DFT results

MACE-MPA-0 (machine-learned potential) run on Ga2Sb2Se3Te3 (C2/m) finished: shear modulus (Hill average) = 9.10 GPa, Young's modulus (Hill average) = 23.01 GPa, Poisson's ratio (Hill average) = 0.264, longitudinal speed of sound in a polycrystal = 2.274 km/s, transverse speed of sound in a polycrystal = 1.288 km/s, elastic Debye temperature = 136.7 K
rVV10 run on Mo2SeTe3 (P3m1) finished: shear modulus (Hill average) = 27.41 GPa, Young's modulus (Hill average) = 67.66 GPa, elastic constant C11 = 123.7 GPa, elastic constant C12 = 32.54 GPa, elastic constant C13 = 14.44 GPa
SevenNet-0+D3(BJ) (machine-learned potential) run on InGaSe2 (R3m) finished: shear modulus (Hill average) = 13.99 GPa, Young's modulus (Hill average) = 36.45 GPa, elastic constant C11 = 69.31 GPa, elastic constant C12 = 29.24 GPa, elastic constant C13 = 12.33 GPa, elastic constant C33 = 44.27 GPa
DFT-PBE run on YCd4SbO4 (P4/mmm) finished: shear modulus (Hill average) = 25.92 GPa, Young's modulus (Hill average) = 69.73 GPa, elastic constant C11 = 111.8 GPa, elastic constant C12 = 82.08 GPa, elastic constant C13 = 47.77 GPa, elastic constant C33 = 104.2 GPa